- Ni₃Pt₃Al₂ (Pmmm, orthorhombic): DFT (r2SCAN) unscreened Drude plasma frequency ħω_p 4.12 eV, minimum unscreened ħω_p over polarizations 4.00 eV, lowest bulk plasmon energy 18.44 eV, localized surface plasmon resonance quality factor −ε1/ε2 at 633 nm 0.15, solar absorptance αs (opaque) 37 %, visible light transmittance of a 10 nm film 15 %
- Ti6Sn2Sb (P-62m): DFT (r2SCAN) unscreened Drude plasma frequency ħω_p 1.97 eV, minimum unscreened ħω_p over polarizations 1.28 eV, lowest bulk plasmon energy 16.59 eV, localized surface plasmon resonance quality factor −ε1/ε2 at 633 nm 0.06, solar absorptance αs (opaque) 45 %, visible light transmittance of a 10 nm film 30 %
- Ce2PO2 (P-3m1): DFT (r2SCAN) unscreened Drude plasma frequency ħω_p 0.52 eV, minimum unscreened ħω_p over polarizations 0.05 eV, lowest bulk plasmon energy 14.69 eV, solar absorptance αs (opaque) 67 %, visible light transmittance of a 10 nm film 39 %, width of the hyperbolic frequency range 0.00 eV
- Ni3Ti-type HfPd₃: DFT (r2SCAN) unscreened Drude plasma frequency ħω_p 2.91 eV, minimum unscreened ħω_p over polarizations 2.72 eV, lowest bulk plasmon energy 9.84 eV, solar absorptance αs (opaque) 47 %, visible light transmittance of a 10 nm film 11 %, width of the hyperbolic frequency range 0.00 eV
- Y2ScPtAu2In3 (Amm2): DFT (r2SCAN) unscreened Drude plasma frequency ħω_p 3.60 eV, minimum unscreened ħω_p over polarizations 2.38 eV, lowest bulk plasmon energy 12.68 eV, solar absorptance αs (opaque) 46 %, visible light transmittance of a 10 nm film 23 %, width of the hyperbolic frequency range 0.24 eV
- antiperovskite La3InO (Pm-3m): r2SCAN+rVV10 unscreened Drude plasma frequency ħω_p 3.82 eV, lowest bulk plasmon energy 8.34 eV, localized surface plasmon resonance quality factor −ε1/ε2 at 633 nm 0.44, solar absorptance αs (opaque) 41 %, visible light transmittance of a 10 nm film 28 %, average interband ε₂ between 800 and 2500 nm 27
- TmTl (Pm-3m): DFT (r2SCAN) unscreened Drude plasma frequency ħω_p 5.12 eV, lowest bulk plasmon energy 11.31 eV, localized surface plasmon resonance quality factor −ε1/ε2 at 633 nm 0.20, solar absorptance αs (opaque) 35 %, visible light transmittance of a 10 nm film 18 %, average interband ε₂ between 800 and 2500 nm 36
- CaLaInGa (F-43m): DFT (r2SCAN) unscreened Drude plasma frequency ħω_p 4.79 eV, lowest bulk plasmon energy 10.64 eV, localized surface plasmon resonance quality factor −ε1/ε2 at 633 nm 0.07, solar absorptance αs (opaque) 38 %, visible light transmittance of a 10 nm film 17 %, average interband ε₂ between 800 and 2500 nm 19
- La₂CoZnN (P4/mmm, tetragonal): DFT (r2SCAN) unscreened Drude plasma frequency ħω_p 3.98 eV, minimum unscreened ħω_p over polarizations 3.74 eV, lowest bulk plasmon energy 10.56 eV, localized surface plasmon resonance quality factor −ε1/ε2 at 633 nm 0.21, solar absorptance αs (opaque) 42 %, visible light transmittance of a 10 nm film 29 %
- YScInAl (F4̄3m, cubic): DFT (r2SCAN) unscreened Drude plasma frequency ħω_p 3.45 eV, lowest bulk plasmon energy 13.27 eV, localized surface plasmon resonance quality factor −ε1/ε2 at 633 nm 0.04, solar absorptance αs (opaque) 42 %, visible light transmittance of a 10 nm film 19 %, average interband ε₂ between 800 and 2500 nm 28
- Ti₅Co (P6₃/mmc, hexagonal): DFT (r2SCAN) unscreened Drude plasma frequency ħω_p 2.47 eV, minimum unscreened ħω_p over polarizations 2.29 eV, lowest bulk plasmon energy 10.87 eV, localized surface plasmon resonance quality factor −ε1/ε2 at 633 nm 0.13, solar absorptance αs (opaque) 38 %, visible light transmittance of a 10 nm film 21 %
- YNi₂Si (P6₃/mmc, hexagonal): DFT (r2SCAN) unscreened Drude plasma frequency ħω_p 5.42 eV, minimum unscreened ħω_p over polarizations 4.12 eV, lowest bulk plasmon energy 15.11 eV, localized surface plasmon resonance quality factor −ε1/ε2 at 633 nm 0.20, solar absorptance αs (opaque) 40 %, visible light transmittance of a 10 nm film 36 %
- LaNiGeSi (Cmcm, orthorhombic): DFT (r2SCAN) unscreened Drude plasma frequency ħω_p 4.32 eV, minimum unscreened ħω_p over polarizations 3.54 eV, lowest bulk plasmon energy 15.30 eV, solar absorptance αs (opaque) 47 %, visible light transmittance of a 10 nm film 28 %, width of the hyperbolic frequency range 0.00 eV
- Y₄Ni₃Pd (Pmm2, orthorhombic): DFT (r2SCAN) unscreened Drude plasma frequency ħω_p 4.14 eV, minimum unscreened ħω_p over polarizations 2.89 eV, lowest bulk plasmon energy 12.10 eV, localized surface plasmon resonance quality factor −ε1/ε2 at 633 nm 0.15, solar absorptance αs (opaque) 41 %, visible light transmittance of a 10 nm film 26 %
- Y₅AgSi₂ (I4/mcm, tetragonal): DFT (r2SCAN) unscreened Drude plasma frequency ħω_p 1.92 eV, minimum unscreened ħω_p over polarizations 1.73 eV, lowest bulk plasmon energy 13.44 eV, localized surface plasmon resonance quality factor −ε1/ε2 at 633 nm 0.27, solar absorptance αs (opaque) 45 %, visible light transmittance of a 10 nm film 40 %
- La2Y3Ag3 (Immm): DFT (r2SCAN) unscreened Drude plasma frequency ħω_p 3.29 eV, minimum unscreened ħω_p over polarizations 2.68 eV, lowest bulk plasmon energy 11.12 eV, localized surface plasmon resonance quality factor −ε1/ε2 at 633 nm 0.66, solar absorptance αs (opaque) 37 %, visible light transmittance of a 10 nm film 34 %
- ordered ZnGa₀.₅Al₂.₅ (Cmcm, orthorhombic): DFT (r2SCAN) unscreened Drude plasma frequency ħω_p 7.53 eV, minimum unscreened ħω_p over polarizations 6.78 eV, lowest bulk plasmon energy 14.61 eV, localized surface plasmon resonance quality factor −ε1/ε2 at 633 nm 0.77, solar absorptance αs (opaque) 16 %, visible light transmittance of a 10 nm film 8 %
- Sr₂Cu₃ZnGa₄ (P4̄m2, tetragonal): DFT (r2SCAN) unscreened Drude plasma frequency ħω_p 5.58 eV, minimum unscreened ħω_p over polarizations 4.45 eV, lowest bulk plasmon energy 12.57 eV, localized surface plasmon resonance quality factor −ε1/ε2 at 633 nm 1.0, solar absorptance αs (opaque) 29 %, visible light transmittance of a 10 nm film 32 %
- Ba4PI3 (Cmmm): r2SCAN+rVV10 unscreened Drude plasma frequency ħω_p 2.69 eV, minimum unscreened ħω_p over polarizations 2.61 eV, lowest bulk plasmon energy 1.69 eV, above-plasmon transparency window width 0.48 eV, solar absorptance αs (opaque) 65 %, visible light transmittance of a 10 nm film 85 %
- Ca₅AuIn₄ (P4/mmm, tetragonal): DFT (r2SCAN) unscreened Drude plasma frequency ħω_p 5.66 eV, minimum unscreened ħω_p over polarizations 5.15 eV, lowest bulk plasmon energy 10.72 eV, localized surface plasmon resonance quality factor −ε1/ε2 at 633 nm 0.92, solar absorptance αs (opaque) 31 %, visible light transmittance of a 10 nm film 42 %
- Sr₂Zn₄Ga₃Ge (P4̄m2, tetragonal): DFT (r2SCAN) unscreened Drude plasma frequency ħω_p 5.45 eV, minimum unscreened ħω_p over polarizations 4.10 eV, lowest bulk plasmon energy 12.45 eV, localized surface plasmon resonance quality factor −ε1/ε2 at 633 nm 0.10, solar absorptance αs (opaque) 36 %, visible light transmittance of a 10 nm film 27 %
- Sc5AgIn4 (P4/mmm): DFT (r2SCAN) unscreened Drude plasma frequency ħω_p 3.31 eV, minimum unscreened ħω_p over polarizations 2.79 eV, lowest bulk plasmon energy 12.52 eV, solar absorptance αs (opaque) 45 %, visible light transmittance of a 10 nm film 27 %, width of the hyperbolic frequency range 0.00 eV
- Sr₆Sb₃O₂ (I4/mmm, tetragonal): r2SCAN+rVV10 unscreened Drude plasma frequency ħω_p 1.85 eV, minimum unscreened ħω_p over polarizations 1.12 eV, lowest bulk plasmon energy 1.17 eV, above-plasmon transparency window width 1.07 eV, solar absorptance αs (opaque) 75 %, visible light transmittance of a 10 nm film 82 %
- Hf₄RhZn₃ (P4/mmm, tetragonal): DFT (r2SCAN) unscreened Drude plasma frequency ħω_p 3.20 eV, minimum unscreened ħω_p over polarizations 2.60 eV, lowest bulk plasmon energy 15.86 eV, solar absorptance αs (opaque) 43 %, visible light transmittance of a 10 nm film 21 %, width of the hyperbolic frequency range 0.00 eV
- MgZn₄Al (Immm, orthorhombic): DFT (r2SCAN) unscreened Drude plasma frequency ħω_p 9.47 eV, minimum unscreened ħω_p over polarizations 8.82 eV, lowest bulk plasmon energy 12.90 eV, localized surface plasmon resonance quality factor −ε1/ε2 at 633 nm 1.1, solar absorptance αs (opaque) 15 %, visible light transmittance of a 10 nm film 11 %
- Ba₂RhPtIn₄ (Amm2, orthorhombic): DFT (r2SCAN) unscreened Drude plasma frequency ħω_p 3.71 eV, minimum unscreened ħω_p over polarizations 3.36 eV, lowest bulk plasmon energy 10.53 eV, localized surface plasmon resonance quality factor −ε1/ε2 at 633 nm 0.17, solar absorptance αs (opaque) 43 %, visible light transmittance of a 10 nm film 34 %
- SrAg₂In₆ (P4/mmm, tetragonal): DFT (r2SCAN) unscreened Drude plasma frequency ħω_p 6.31 eV, minimum unscreened ħω_p over polarizations 3.76 eV, lowest bulk plasmon energy 10.44 eV, localized surface plasmon resonance quality factor −ε1/ε2 at 633 nm 1.3, solar absorptance αs (opaque) 18 %, visible light transmittance of a 10 nm film 17 %
- Y₃IrS₂ (I4/mmm, tetragonal): DFT (r2SCAN) unscreened Drude plasma frequency ħω_p 4.19 eV, minimum unscreened ħω_p over polarizations 2.90 eV, lowest bulk plasmon energy 1.61 eV, above-plasmon transparency window width 0.00 eV, solar absorptance αs (opaque) 55 %, visible light transmittance of a 10 nm film 55 %
- Y₄RuIr₃ (I4/mmm, tetragonal): DFT (r2SCAN) unscreened Drude plasma frequency ħω_p 4.92 eV, minimum unscreened ħω_p over polarizations 4.85 eV, lowest bulk plasmon energy 11.18 eV, localized surface plasmon resonance quality factor −ε1/ε2 at 633 nm 0.70, solar absorptance αs (opaque) 37 %, visible light transmittance of a 10 nm film 45 %
- CaZnBi2 (P4/nmm): r2SCAN+rVV10 unscreened Drude plasma frequency ħω_p 4.63 eV, minimum unscreened ħω_p over polarizations 1.17 eV, lowest bulk plasmon energy 13.57 eV, solar absorptance αs (opaque) 44 %, visible light transmittance of a 10 nm film 22 %, width of the hyperbolic frequency range 0.80 eV
- Sc2HfPd3 (Cmmm): DFT (r2SCAN) unscreened Drude plasma frequency ħω_p 5.44 eV, minimum unscreened ħω_p over polarizations 4.74 eV, lowest bulk plasmon energy 11.34 eV, localized surface plasmon resonance quality factor −ε1/ε2 at 633 nm 0.76, solar absorptance αs (opaque) 40 %, visible light transmittance of a 10 nm film 56 %
- Sr₂ScPt₄Si₃ (P4̄m2, tetragonal): DFT (r2SCAN) unscreened Drude plasma frequency ħω_p 3.66 eV, minimum unscreened ħω_p over polarizations 2.38 eV, lowest bulk plasmon energy 14.77 eV, localized surface plasmon resonance quality factor −ε1/ε2 at 633 nm 0.37, solar absorptance αs (opaque) 44 %, visible light transmittance of a 10 nm film 44 %